hybrid DFT (HSE06) gives a Mo interstitial defect in monoclinic HfO2 (charge +2, spin 1, about Ci symmetry, nucleus: Hf with 7 O at 2.03 to 2.25 Å, 3.3 Å from the atom with the most spin, mean of 2 alike) (remark: hardly checked against measurements for such a metal; the ground state is unsure; the isotropic part lacks core polarization) an A_iso(¹⁷⁷Hf) of 2.11 MHz and a ¹⁷⁷Hf anisotropic hyperfine parameter b (A∥ = a + 2b) of 0.11 MHz.